First-principles data

Task: estimate the PET-OMat-S (machine-learned potential) result for the rubidium gold iodide Rb2AuI (P4/mmm, no. 123) (remark: without LO-TO splitting).
Answer: top zone-centre optical mode 86 cm-1

Task: estimate the GFN1-xTB (tight binding) result for ZrSi4C5 (I-4, no. 82).
Answer: incompressibility 185 GPa

Task: estimate the r2SCAN result for Cs2BaCl2Br2 (I4/mmm, no. 139).
Answer: formation energy -2.41 eV per atom

Task: estimate the HSE06 result for MnGaSi (I4/mmm).
Answer: incompressibility 156 GPa

Task: estimate the HSE06 result for the strontium calcium zinc phosphide Sr2CaZn2P4 (C2/m, no. 12).
Answer: calculated E_gap 0.48 eV

Task: estimate the PBEsol0 result for MgCd3STe3 (Amm2, no. 38).
Answer: calculated E_gap 2.03 eV

Task: estimate the PBEsol result for In4N2PSb (P3m1, no. 156) ((0001) biaxial strain, ε = -1%).
Answer: V/N 21.5 Å³/atom

Q: What does r2SCAN give for Hf2TiZr6Ag3 (Cmmm)?
A: The D(E) averaged from about 0.4 eV below to about 0.4 eV above EF is 0.829 states/eV per atom, the maximum zone-centre vibrational frequency of the computational cell is 206.0 cm-1 and the energy of mixing ΔE_mix (reference states: HfZr2Ag and TiZr2Ag, both in space group P4/mmm) is 5.456 meV atom⁻¹.

Task: estimate the r2SCAN result for KAlC2O6 (R-3).
Answer: unit-cell edge length a 4.702 Å, unit-cell edge length c 17.84 Å, volumetric mass density 2.715 g/cm³ and mean nearest-neighbour (NN) spacing 1.487 Å

Task: estimate the r2SCAN result for Zn2SnGeAs4 (I-4, no. 82).
Answer: calculated E_gap 0.48 eV

Task: estimate the PBEsol result for CsTlLi2Sn2S4 (Cm, no. 8).
Answer: incompressibility 16 GPa

Q: What does PBEsol give for CaBiBO4 (C2/m, no. 12)?
A: The V/N is 13.1 Å³/atom.